First-principles data

gaseous AsMe2(NEtMe), name: (ethylmethylamino)dimethylarsine
functional: binary-encounter-Bethe (BEB) theory on G0W0 levels//ωB97X-D3(BJ)
remark: this method missed its lab check
peak total electron-impact ionization cross section: 22.4 Å²

gaseous SiHEt2, name: diethylhydridosilicon
functional: binary-encounter-Bethe (BEB) theory on G0W0 levels//ωB97X-D3(BJ)
remark: this method missed its lab check
peak total electron-impact ionization cross section: 16.4 Å²